Calculated properties

| Formula | System | Method | Remark | log10(net TOF / s⁻¹) at 150 °C, without competing reactions | log10(net TOF / s⁻¹) at 250 °C, without competing reactions | log10(net TOF / s⁻¹) at 350 °C, without competing reactions |
|---|---|---|---|---|---|---|
| methylated amorphous SiO$_{2}$ as a model for SiOCH, with 2.8 Si–CH$_{3}$ nm⁻² and 1.4 OH nm⁻² | reaction [C4H12NSi]* + Ru(C6H6)(chd) → [C4H12NSi]Ru(C6H6)* + chd (Ru(C6H6)(chd) = (benzene)(1,3-cyclohexadiene)ruthenium) at a full inhibitor layer of bis(dimethylamino)dimethylsilane (bound by SiMe2(NMe2)2 + H* → SiC4H12N* + C2H7N; 0.7 per nm²), 1.45 nm² cell, gas at 10 Pa | transition-state theory on HSE06-D3(BJ)//r2SCAN+rVV10 | not checked against measurements; from a constrained structure, not a true saddle; one patch of a glass that a learned potential made; the products lie above the transition state; the slab may have a lower form; with estimated vibrations | -25.1 | -20.7 | -17.8 |